Calculations on MoF6 adsorbed on a full inhibitor layer of ethanol (bound by EtOH + OH* → C2H5O* + H2O; 3.4 per nm²) on a-SiO2 with an OH site density of 4.1 sites/nm² (supercell area of 1.45 nm²) with transition-state theory on optB88-vdW//r2SCAN+rVV10 (remark: not checked against measurements; one patch of a glass that a learned potential made; the slab has a lower form; with estimated vibrations) yield a 250 °C rate constant for desorption as the intact molecule, as log10(k/s⁻¹) of 11.8, a 400 °C rate constant for desorption as the intact molecule, as log10(k/s⁻¹) of 12.6 and a 550 °C rate constant for desorption as the intact molecule, as log10(k/s⁻¹) of 13.1.